An O atom (bonded to 3 In; 3.36 Å from the defect) at an O vacancy holding two H (charge +2; as one H on metal and a hydroxyl; the missing O was bonded to 1 In and 3 Zn; nearest metals Zn at 1.9 Å, In at 1.9 Å, Zn at 2.0 Å, Zn at 3.1 Å and Zn at 3.2 Å) in amorphous InGaZnO4 of low density (4.75 g/cm³) was studied in r2SCAN meta-GGA (remark: not checked against measurements; a learned potential made the glass; without the cell's charged background, about 0.2 eV higher per unit of positive charge; with the core hole its sign may differ), where its initial-state O 1s core-level binding energy shift relative to the O average in the defect-free film equals 0.02 eV and its initial-state O 1s core-level shift (CLS) from the same atom's binding energy in the pristine structure equals 0.19 eV.